Computed values

formula & space group & system & theory & remark & result \\
\hline
GeSe2 & I-42d & Cr_{Ge} center, 1-in-10 replacement & LDA & - & net spin magnetization integrated over the cell 2 μ_B; maximum site-projected spin moment 1.872 μ_B \\
TiSiO4 & P-421m & (100) face, thickness t = 4.4 Å & SevenNet-0 (machine-learned potential) & - & surface energy 0.55 J/m^2 \\
La2YLu3O9 & P3m1 & - & r2SCAN & - & cell parameter a 3.715 Å; unit-cell edge length c 17.65 Å \\
CrP4 & C2/c & (001) surface, 10.6 Å film & HSE06 & doubtful & magnetic moment per atom 0.17 μB/atom \\
Zr2Pd2InSb & I-42d & Co_{Pd} center, 1-in-8 replacement & r2SCAN & - & substitution energy 1.18 eV \\
V3Mo & Fm-3m & - & r2SCAN & - & density of states N(E) averaged over approximately E_F ± 0.4 eV 1.366 states/eV per atom \\
L12 PdCu3 & Pm-3m & - & r²SCAN+SOC & - & density of states N(E) averaged over approximately E_F ± 0.4 eV 0.364 states/eV per atom \\
CaTa2O6 & C2/m & O_{i}× center, 36-atom cell, chemical potentials of the pure elements & r2SCAN & - & defect formation enthalpy ΔH_f 0.89 eV \\
TaCo5Cu2 & I4/mmm & - & PBEsol & doubtful: it relaxed to a cell whose proportions differ from the given one's by over 8% & mean atomic volume 11.3 Å3/atom \\
CuPbF6 & R-3 & (11-20) face, thickness t = 10.8 Å & r2SCAN & - & valence band maximum below the vacuum level 8.30 eV \\
AuHgS & C2/m & (001) face, thickness t = 19.4 Å & PBEsol & - & surface energy 0.65 J/m^2 \\
Mg2InSbN4 & Pmn21 & - & r2SCAN & - & cell parameter a 6.832 Å; unit-cell parameter b 5.943 Å; unit-cell edge length c 5.487 Å \\
Hg3ZrSe2Br6 & P21/c & (001) face, thickness t = 20.3 Å & HSEsol & - & calculated min. direct gap 2.291 eV \\
SrAg2Zn & R-3m & (11-20) face, thickness t = 9.1 Å & WC & doubtful: it includes the strain energy of another functional's geometry & surface energy 0.80 J/m^2 \\
Hf5Sb4 & I4/m & - & HSE06 & doubtful: it includes the strain energy of another functional's geometry & formation energy from the elements -0.50 eV/atom \\
Ba5SrMg4 & P4/mmm & - & PBEsol & - & density of states N(E) averaged over approximately E_F ± 0.4 eV 1.077 states/eV per atom \\